Within HSE06, SrMgSn3 in I-4m2 is found to have a volume of 29.9 Å³/atom.
Within PBEsol, ScTiPtGa in P4mm is found to have a volume of 16.3 Å³/atom.